1. Nd2O3 in R-3c: r²SCAN shear modulus 51 GPa, Young's modulus 135 GPa
2. Sr4Ag7Se8 in P3m1: r²SCAN shear modulus 15 GPa, Young's modulus 40 GPa
3. TmAgSe2 in P212121: r²SCAN shear modulus 25 GPa, Young's modulus 67 GPa
4. CoPd2As6 in Pbca: r²SCAN shear modulus 51 GPa, Young's modulus 136 GPa
5. Ti2SnO6 in Imma: r2SCAN+U shear modulus 55 GPa, Young's modulus 149 GPa
6. MnFe3Al2 in Cmmm: r²SCAN shear modulus 66 GPa, Young's modulus 170 GPa
7. Cu3AuZn2 in C2/m: r²SCAN shear modulus 35 GPa, Young's modulus 98 GPa
8. Tl3InSn3O12 in P-1: r²SCAN shear modulus 56 GPa, Young's modulus 150 GPa
9. AgMnS2 in I-42d: r²SCAN shear modulus 10 GPa, Young's modulus 29 GPa
10. ZrCuGe in Pnma: GGA-PBEsol shear modulus 80 GPa, Young's modulus 204 GPa
11. Ba8Pd8O23 in P-1: r2SCAN+U shear modulus 36 GPa, Young's modulus 92 GPa
12. SrTaOF5 in Pmmn: r²SCAN shear modulus 34 GPa, Young's modulus 87 GPa